Computed values

With DD-PBE0, we obtain for F at an interstitial site in amorphous InGaZnO4 formed by cooling at 3 K/ps (mean over sites) (remark: a learned potential made the glass; not checked against measurements; a lower hop is often missed; one hop doesn't show how mobile it is) a minimum hopping barrier E_b of F in charge state -1 of 0.99 eV. With HSE06 on r2SCAN+rVV10 geometries, we obtain for vacancy-compensated Ge-doped ZnO in the layered hexagonal phase, kept flat, with 2.08% Ge and 2.08% vacancies per cation site (stress-free, one quasi-random Zn46GeO48 cell) (remark: this method missed its lab check) a calculated E_g (counting any defect levels) of 2.43 eV. Calculations on the reaction Ti-O + NH3 → Ti-NH2 + H-O of one molecule with one Ti-O bond in SrTiO3 glass (at one 1.92 Å bond picked as typical, with the attacked Ti bonded to 5 O, and the leaving O to 3 Ti and 2 Sr at angles of 84°, 92°, 102° and 114° to the bond) with r2SCAN on r2SCAN+rVV10 geometries (remark: not checked against measurements; a learned potential made the glass; other bonds change too; the search is unsure in glasses with a metal) yield a reactant complex energy with respect to the isolated molecule and the empty glass of 1.19 eV. Calculations on Os on In's site in bixbyite In2O3 (Ia-3) (on the In site with 6 O neighbours at a mean 2.18 Å, net spin 3 μB at charge +2 and 2 μB at charge +1) with r2SCAN (remark: from an extrapolated curve; such barriers missed their lab check, and real ones can be far lower) yield a classical e⁻ capture barrier (CCD curve crossing, q_initial = +2) of 0.10 eV and a Marcus barrier for conduction-band electron capture by the +2 charge state of 0.11 eV. With PBEsol on HSE06 geometries, we obtain for an Al_Hf-W_Hf pair in baddeleyite-type hafnium oxide (charge 0, spin 1/2, about C1 symmetry, nucleus: O with 1 W at 1.93 Å and 2 Hf at 2.16 Å, 1.93 Å from the atom with the most spin) (remark: the sign means little, as η is near 1) an eQV_zz/h at the ¹⁷O nucleus of -2.14 MHz. Calculations on interstitial C near the interface of SiO2 on the polar faces of 4H-SiC (4.5 Å into the amorphous SiO2 from interface 2, the C face, (000-1), of 4H-SiC against SiO2, bonded to 1 O + 1 Si at charge +2, bonded to 1 O + 2 Si at charge -2) with r2SCAN (remark: one site in one model; includes a wider rearrangement of the stack; its rebonding leaves an atom further out short of a bond; involves a charge that breaks a bond of the interface's own; not converged with the cell's size; the same calculation in HSE06 missed its lab check) yield a 0/-1 trap level above the valence band edge of 4H-SiC of 2.44 eV. Calculations on Sn at the Ru(0001)/TiN(111) coincidence interface with N-terminated TiN (one solute atom per 1.01 nm², matched at 16:13 surface cells, rotated by 13.9°, TiN strained by 0.3% and 0.3%) with PBEsol (remark: not checked against measurements; an idealized interface, with no sites tried inside the TiN) yield a solute binding energy at the most stable site relative to a substitutional site in bulk Ru, negative if bound of -0.46 eV. Calculations on RP Ba4Hf3O10 ((001) film at -2% biaxial strain, space group Cmce) with HSE06 on r2SCAN+rVV10 geometries (remark: not checked against measurements) yield a calculated E_g of 5.23 eV. With RPBE//rev-vdW-DF2, we obtain for dissociation of adsorbed Mo(C6H6)2 into adsorbed Mo(C6H6) and C6H6 on the Si-terminated (112) surface of tetragonal MoSi2 carrying 3.6 N(CH3)2 per nm² (1.65 nm² cell) (remark: the barrier may be too high, as the path starts above the reactants' lowest state; only an estimate, as no saddle converged; the reactant is unbound in this method, so this means little) an E_a from the adsorbed reactant of 3.90 eV. Calculations on Ni(CH2CHCH2)2 adsorbed on the C2H5-precovered (5.3 nm⁻²), Al/Ni-terminated NiAl(110) surface (0.94 nm² cell) with r2SCAN+rVV10//rev-vdW-DF2 (remark: the same calculation in rev-vdW-DF2 missed its lab check on clean surfaces; the layer has a lower arrangement that the search missed; it binds differently on the clean surface) yield a change in adsorption energy relative to the clean surface (positive = weaker binding) of 0.48 eV. Calculations on a Cl atom (bonded to Al; Cl-Al 2.07 Å) of intact adsorbed AlCl3 on Si(100)-(2×1):F with F–Si–Si–F dimers (coverage 0.85 per nm²) with r2SCAN ΔSCF on r2SCAN+rVV10 geometries (remark: not checked against measurements; at best metastable, as a reacted form is lower) yield a ΔBE(Cl 2p3/2) vs. Cl bonded to Al in AlCl3(g) of -1.27 eV, a Cl 2p3/2 binding-energy shift excluding final-state relaxation, relative to Cl bound to Al in gaseous AlCl3 of -0.16 eV and a screening contribution to the Cl 2p3/2 binding energy shift with respect to Cl bound to Al in gaseous AlCl3 of -1.11 eV. With HSE06 on r2SCAN geometries, we obtain for an O atom (bonded to 3 Ga; 2.84 Å from the defect) at interstitial H (charge -1; as H on metal; nearest metals Ga at 1.7 Å, Ga at 1.8 Å, Ga at 2.6 Å, Ga at 2.9 Å and Ga at 3.2 Å) in Ga2O3 in the amorphous phase (remark: such values missed their lab check; a learned potential made the glass; usually not the lowest form at this charge) an electric quadrupole coupling constant C_Q of the O-17 nucleus of 5.33 MHz. Calculations on the NbSi2(10-12) surface reaction Si3H8* → SiH3SiH2SiH2* + H* (Si-terminated slab, 13.7 at./nm² of preadsorbed Si) (1.53 nm² cell) with rev-vdW-DF2 (remark: not checked against measurements; the layer has a lower arrangement that the search missed) yield a ΔE_rxn (species adsorbed separately) of -0.89 eV. With PBEsol on HSE06 geometries, we obtain for a Ge_Ga-V_N pair in hexagonal gallium nitride (charge +1, spin 1/2, about C3v symmetry, nucleus: Ga with 4 N at 1.94 to 1.97 Å, 3.23 Å from the atom with the most spin, mean of 3 alike) (remark: the isotropic part lacks core polarization) a ⁶⁹Ga isotropic hyperfine coupling of 41.5 MHz and a dipolar hyperfine coupling T(⁶⁹Ga) (A∥ = A_iso + 2T) of 3.95 MHz. Calculations on the etch step H2O2(g) → H2O (near the surface, with no covalent bond to it) + O (on the site's neighbour Si and a further Si), with the surface's Si-Si parted (the first reaction of H2O2 near the Ge-Si back bond of (*Ge)(*Si)(*SiH)GeH) on dimerized Si0.5Ge0.5(100)-(2×1) with all dimer atoms singly capped by hydrogen (near the site: one Si that starts bonded to Si at 2.34, Si at 2.36, Si at 2.39 and Ge at 2.40 Å, 1.22 nm² cell) with r2SCAN+rVV10 (remark: this method missed its lab check on barriers; another bond may react more easily; one random arrangement of the alloy) yield an activation barrier relative to the adsorbed reactants of 0.72 eV, an E(TS) − E(separated reactants) of 0.41 eV, a reverse barrier height of 5.35 eV and an effective activation energy E_a,eff (greatest rise from any state to any later state) of 0.72 eV. With ωB97M-V/SMD//B3LYP-D4 with no outer waters and a literature proton hydration energy, we obtain for the ionization of [Ru(C2H8N2)(H2O)4]²⁺ in water to H⁺ and the conjugate base [Ru(C2H8N2)(OH)(H2O)3]⁺ (ligand, in any protonation state: ethylenediamine) (remark: this method missed its lab check; the method's mean absolute error on like measurements is 4.1 log units) a negative base-10 logarithm of the acid dissociation constant at 25 °C of 10.2 and a standard molar Gibbs energy of reaction at 25 °C of 58.0 kJ/mol. With HSE06-D3(BJ)//r2SCAN+rVV10 with a CCSD(T) cluster correction, we obtain for the reaction O-H* + SiH3Me → O-SiH2Me* + H2 (first ligand exchange) on α-cristobalite SiO2(101) at a hydroxyl coverage of 4.9 nm⁻² (one OH per silanol Si) (1.63 nm² cell) (remark: r2SCAN+rVV10 missed its lab check on barriers) an energy barrier relative to the adsorbed reactants of 1.81 eV, a ΔE‡ relative to separated reactants of 1.46 eV, an activation barrier for the reverse reaction, starting from the adsorbed products of 2.54 eV and an overall energy barrier including desorption (largest rise from any state to a subsequent one) of 1.81 eV. With HSE06 + transition-state theory with r2SCAN prefactors, we obtain for interstitial H in a non-crystalline In-Ga-Sn mixed oxide (In:Ga:Sn = 4:1:1 by moles of metal) (155-atom sample no. 5) (remark: a learned potential made the glass; the activation energy is too high, to judge by measurements on In-Ga-Zn oxides) an E_a(D) of the defect (q = +1, 100–400 °C) of 1.42 eV and a log10 of the Arrhenius prefactor of the diffusivity in cm²/s for charge +1 between 100 and 400 °C of -1.1. With r2SCAN, we obtain for Mn_Zr in monoclinic zirconia (net spin 3 μB at charge 0 and 4 μB at charge -1) (remark: such values missed their lab check) a structural relaxation energy of the q = 0 state from the atomic positions of the q = -1 state of 1.13 eV, a S (q = 0, from the q = -1 geometry) of 24, an effective phonon energy at charge 0, 0/-1 configuration coordinate of 42 meV, a structural relaxation energy of the q = -1 state from the atomic positions of the q = 0 state of 1.22 eV, a S (q = -1, from the q = 0 geometry) of 27 and an effective phonon energy at charge -1, 0/-1 configuration coordinate of 40 meV. Calculations on decomposition of adsorbed CHNC to adsorbed CH and adsorbed CN on Al/Ru-terminated RuAl(110) with rev-vdW-DF2 yield a N–C distance in the transition state, breaking bond of 1.76 Å, an absolute value of the transition-state imaginary frequency, frozen slab of 485 1/cm, a net Bader charge of the adsorbate at the transition state of -1.35 e and a ΔE_ZPE‡ for the forward reaction of -0.06 eV. With HISS, we obtain for a-In-Ti-O (In:Ti = 5:1) containing an H_i defect (155-atom sample no. 4) (remark: a learned potential made the glass; not checked against measurements) an energy below the CB edge at which the formation energies of the most stable +1 site and the most stable -1 site cross (hydride only for charge -1) of -0.23 eV and an energy of the conduction band minimum relative to the (+1/-1) transition level, between each charge state's most favourable site of -0.23 eV. Calculations on the elementary step AlH(CH3)2* → AlH(CH3)* + CH3* on RhAl(110) (Al/Rh termination) precovered with 5.9 Cl per nm² (1.01 nm² cell) with harmonic transition-state theory on rev-vdW-DF2 (remark: this method missed its lab check on clean surfaces' barriers; the layer rearranges into a higher form than its reference, and a lower one may exist; no saddle, and the path may rise further) yield a lg(k_rev/s⁻¹) at 300 °C, site-normalised, unit coverages of 8.2 and a log10 of the reactive sticking coefficient at 300 °C, neglecting site blocking by the layer of 0.0. Calculations on the reaction H(g) + Cl* → HCl(g) (abstraction by a radical) at a surface Si atom on otherwise hydrogen-covered 4H-SiC(0001) (a neighbouring Si bears H, 0.98 nm² cell) with HSE06-D3(BJ)//r2SCAN+rVV10 (remark: not checked against measurements) yield an E_ads of the unreacted molecule (negative = bound) of -0.01 eV, an energy change on going from the separated reactants to the separated products of 0.41 eV, a pre-desorption reaction energy, from separated reactants to adsorbed products of 0.23 eV and a desorption energy of the gaseous product of 0.17 eV. Calculations on the F_O defect in a-In-Zn-O (In/Zn = 5/1) (at an O site originally bonded to In at 2.08 Å, In at 2.13 Å, In at 2.17 Å, In at 2.27 Å) with r2SCAN (remark: a learned potential made the glass; not checked against measurements; one site in one model; includes a lasting rearrangement of the glass) yield a Fermi level, counted upwards from the conduction band minimum, at which the ion takes two electrons and parts into a neutral O vacancy and a distant ion (charge +1) of 1.07 eV.